Calculated properties

formula & system & theory & remark & AIM atomic charge of the reacting Si at the TS geometry [e] & AIM atomic charge of the reacting O at the TS geometry [e] & AIM atomic charge of the reacting P at the TS geometry [e] & AIM atomic charge of the reacting F at the TS geometry [e] \\
\hline
low-cristobalite SiO2(101) carrying 4.9 single silanol (≡Si–OH) sites per nm² & etch step (*O)3SiF + PF3(g) → (*O)2SiF2 + *OPF2 (PF3 breaking the Si-O back bond), cell area 1.63 nm² & r2SCAN+rVV10 & charges from the smooth valence density & 3.26 & -1.55 & 2.28 & -0.80 \\